ensemble Monte Carlo (on r2SCAN's valleys corrected by HSE06) gives InGeS3 (space group P-31m) a drop in electron drift velocity from its peak to its value at twice the peak field of 33 %, a peak drift velocity vp of electrons of 1.45 10⁷ cm/s, an applied field needed to bring electrons to 90% of their highest drift velocity of 47 kV/cm, an electron mobility parallel to the electric field (Monte Carlo) of 350 cm2/V·s, an electron peak-velocity field of 62 kV/cm and an average electron energy at 100 kV/cm of 0.505 eV.
ensemble Monte Carlo (on r2SCAN's valleys corrected by HSE06) gives ordered ZnSe0.25S0.75 (space group I-42m) a drop in electron drift velocity from its peak to its value at twice the peak field of 32 %, a peak drift velocity vp of electrons of 1.84 10⁷ cm/s, an applied field needed to bring electrons to 90% of their highest drift velocity of 46 kV/cm, an electron mobility parallel to the electric field (Monte Carlo) of 540 cm2/V·s, an electron peak-velocity field of 59 kV/cm and an average electron energy at 100 kV/cm of 0.866 eV.
ensemble Monte Carlo (on r2SCAN's valleys corrected by HSE06) predicts that BeZnSn2As4 (space group I-4) has a drop in electron drift velocity from its peak to its value at twice the peak field of 11 %, a peak drift velocity vp of electrons of 1.01 10⁷ cm/s, an applied field needed to bring electrons to 90% of their highest drift velocity of 6.0 kV/cm, an electron mobility parallel to the electric field (Monte Carlo) of 4600 cm2/V·s, an average electron energy at 100 kV/cm of 0.398 eV and a mean electron velocity over the first 50 nm of travel (E = 100 kV/cm) of 1.77 10⁷ cm/s.
ensemble Monte Carlo (on r2SCAN's valleys corrected by HSE06) gives ordered MgTe0.75Se0.25 (space group P-4m2) a drop in electron drift velocity from its peak to its value at twice the peak field of 22 %, a peak drift velocity vp of electrons of 1.44 10⁷ cm/s, an applied field needed to bring electrons to 90% of their highest drift velocity of 62 kV/cm, an electron mobility parallel to the electric field (Monte Carlo) of 340 cm2/V·s, an electron peak-velocity field of 86 kV/cm and an average electron energy at 100 kV/cm of 0.305 eV.
ensemble Monte Carlo (on r2SCAN's valleys corrected by HSE06) predicts that wurtzite CdS (space group P63mc) has a drop in electron drift velocity from its peak to its value at twice the peak field of 32 %, a peak drift velocity vp of electrons of 2.02 10⁷ cm/s, an applied field needed to bring electrons to 90% of their highest drift velocity of 47 kV/cm, an electron mobility parallel to the electric field (Monte Carlo) of 550 cm2/V·s, an electron peak-velocity field of 59 kV/cm and an average electron energy at 100 kV/cm of 1.211 eV.
ensemble Monte Carlo (on r2SCAN's valleys corrected by HSE06) predicts that Cd2GeSiAs4 (space group I-4) has a drop in electron drift velocity from its peak to its value at twice the peak field of 25 %, a peak drift velocity vp of electrons of 2.03 10⁷ cm/s, an applied field needed to bring electrons to 90% of their highest drift velocity of 2.6 kV/cm, an electron mobility parallel to the electric field (Monte Carlo) of 9200 cm2/V·s, an electron peak-velocity field of 3.6 kV/cm and an average electron energy at 100 kV/cm of 0.713 eV.
ensemble Monte Carlo (on r2SCAN's valleys corrected by HSE06) gives Li3InP2 (space group I-42d) a drop in electron drift velocity from its peak to its value at twice the peak field of 25 %, a peak drift velocity vp of electrons of 1.24 10⁷ cm/s, an applied field needed to bring electrons to 90% of their highest drift velocity of 93 kV/cm, an electron mobility parallel to the electric field (Monte Carlo) of 260 cm2/V·s, an electron peak-velocity field of 140 kV/cm and an average electron energy at 100 kV/cm of 0.107 eV.
ensemble Monte Carlo (on r2SCAN's valleys corrected by HSE06) gives MgInGaSnP4 (space group I-4) a drop in electron drift velocity from its peak to its value at twice the peak field of 24 %, a peak drift velocity vp of electrons of 1.78 10⁷ cm/s, an applied field needed to bring electrons to 90% of their highest drift velocity of 12 kV/cm, an electron mobility parallel to the electric field (Monte Carlo) of 2300 cm2/V·s, an electron peak-velocity field of 17 kV/cm and an average electron energy at 100 kV/cm of 0.438 eV.